Calculated properties

According to AM05, PbZn2O3 (Immm) has a volume of 13 Å³ per atom. According to rev-vdW-DF2, HfZr2S5Te (P1) (-1% (001) biaxial strain) has a volume of 24 Å³ per atom.